DFT results

PBEsol+U run on MgZnSe2 [Pna21] finished: harmonic mean of the directional hole effective masses = 0.398 m₀